{"compound": "OZn", "system": "(Na_Zn + S_O) complex, charge 0, spin 1/2, about C3v symmetry, nucleus: Na with 4 O at 2.13 to 2.54 Å and 1 S at 2.60 Å, part of the defect, 2.6 Å from the atom with the most spin", "method": "PBEsol on HSE06 geometries", "remark": "this charge is never the stable one; not a gapped ground state in this method", "²³Na nuclear quadrupole coupling constant [MHz]": 5.60, "N↑ − N↓ in the atom's Voronoi cell [electrons]": 0.012}